Relaxed structures from a DFT study of the reaction SiH3N(CH3)2* → SiH2N(CH3)2* + H* on Si-terminated IrSi(011) (axes b < a < c) precovered with 3.8 N(CH3)2 per nm²

They can include metastable forms and reference structures, such as a clean host or a free molecule. Learned potentials proposed many of the starting structures, and made any amorphous part.

A slab (C12H36Ir48N6Si48), relaxed in rev-vdW-DF2 with the first 48 atoms held:
150
Lattice="13.176 0 0 -5.5698 11.9409 0 0 0 25" pbc="T T F"
Si 6.923 2.416 6
Si -0.296 2.818 6
Si 2.237 5.401 6
Si 8.194 5.803 6
Si -2.449 8.386 6
Si 3.507 8.788 6
Si 6.04 11.371 6
Si -1.179 11.774 6
Ir 0.398 0.6 6.788
Ir 4.62 2.107 6.788
Ir 8.888 3.585 6.788
Ir -0.066 5.092 6.788
Ir 4.201 6.571 6.788
Ir 8.423 8.078 6.788
Ir -0.485 9.556 6.788
Ir 3.737 11.063 6.788
Ir 6.696 0.194 7.05
Ir 10.963 1.672 7.05
Ir 2.009 3.179 7.05
Ir 6.277 4.657 7.05
Ir -2.677 6.164 7.05
Ir 1.59 7.643 7.05
Ir 5.812 9.15 7.05
Ir -3.096 10.628 7.05
Si 2.703 0.961 7.837
Si 8.66 1.364 7.837
Si 11.193 3.947 7.837
Si 3.973 4.349 7.837
Si 6.506 6.932 7.837
Si -0.713 7.334 7.837
Si 1.82 9.917 7.837
Si 7.777 10.319 7.837
Si 12.434 0.724 8.916
Si 5.215 1.126 8.916
Si 7.747 3.709 8.916
Si 0.528 4.111 8.916
Si 3.061 6.694 8.916
Si 9.018 7.096 8.916
Si -1.625 9.68 8.916
Si 4.331 10.082 8.916
Ir 10.131 0.415 9.704
Ir 1.222 1.894 9.704
Ir 5.444 3.401 9.704
Ir 9.712 4.879 9.704
Ir 0.758 6.386 9.704
Ir 5.025 7.864 9.704
Ir -3.929 9.371 9.704
Ir 0.339 10.849 9.704
Ir 7.509 1.498 9.885
Ir -1.373 2.963 9.88
Ir 2.825 4.489 9.893
Ir 7.123 5.964 9.892
Ir -1.86 7.465 9.883
Ir 2.427 8.936 9.881
Ir 6.634 10.459 9.909
Ir -2.252 11.923 9.901
Si 3.496 2.275 10.712
Si 9.505 2.643 10.7
Si -1.18 5.248 10.715
Si 4.821 5.627 10.691
Si 7.311 8.239 10.73
Si 0.13 8.614 10.71
Si 2.616 11.225 10.719
Si -4.547 11.609 10.718
Si 0.133 2.085 11.922
Si 6.082 2.478 11.922
Si 8.638 5.08 11.932
Si 1.384 5.467 11.931
Si 3.892 8.074 11.875
Si -3.248 8.444 11.874
Si -0.742 11.041 11.935
Si 5.197 11.445 11.931
Ir 6.852 0.257 12.521
Ir 10.96 1.843 12.486
Ir 2.152 3.237 12.522
Ir 6.3 4.813 12.472
Ir -2.511 6.23 12.516
Ir 1.579 7.795 12.491
Ir -3.092 10.799 12.536
Ir 5.937 9.204 12.567
Ir 4.169 1.313 12.722
Ir 8.347 2.825 12.707
Ir -0.524 4.276 12.727
Ir 3.663 5.793 12.725
Ir -1.016 8.804 12.727
Ir 3.278 10.255 12.728
Ir 7.462 11.805 12.733
Ir 8 7.296 12.788
Si 5.643 6.962 13.363
Si 8.206 9.59 13.377
Si 9.061 0.611 13.606
Si 1.868 1.028 13.631
Si 4.356 3.589 13.614
Si 10.337 3.973 13.603
Si -0.324 6.579 13.618
Si 0.982 9.935 13.62
H 1.672 5.42 15.226
H 5.352 11.079 15.174
N 9.366 0.55 15.319
H 5.44 1.641 15.307
N 4.677 3.595 15.323
N 10.19 4.11 15.331
H 8.322 5.073 15.279
N -0.115 6.515 15.346
H -0.977 11.12 15.28
N 1.809 1.087 15.373
H 1.597 3.174 15.413
N 0.851 10.079 15.35
H -1.256 2.977 15.648
H 4.194 5.626 15.587
H -3.599 10.945 15.639
H 7.987 2.089 15.674
H -1.829 7.686 15.69
H 2.73 9.182 15.652
C 4.899 11.756 15.912
C 5.157 2.423 16.026
C 9.158 4.901 15.975
C 1.092 5.998 15.96
C -0.218 10.802 16.01
C 1.577 2.319 16.102
C 8.63 1.395 16.235
C 11.302 3.72 16.175
C 4.531 4.758 16.173
C -0.964 7.28 16.239
C 1.949 9.711 16.221
C -3.825 11.851 16.22
H 11.255 0.504 16.281
H 9.532 5.888 16.31
H 1.74 6.81 16.342
H -1.226 4.574 16.438
H 0.17 11.7 16.526
H 0.593 2.297 16.61
H 6.043 2.682 16.635
H 4.393 2.007 16.712
H 5.492 5.016 16.662
H -0.414 8.123 16.69
H 2.406 10.6 16.69
H -4.825 11.736 16.683
H 0.848 5.332 16.812
H -0.72 10.176 16.774
H 4.556 11.147 16.77
H 7.988 0.799 16.914
H 9.313 1.993 16.863
H 2.345 2.471 16.885
H 8.764 4.37 16.863
H 3.784 4.577 16.971
H 1.603 9.046 17.036
H -3.083 11.928 17.038
H 10.936 3.264 17.115
H -1.343 6.647 17.065
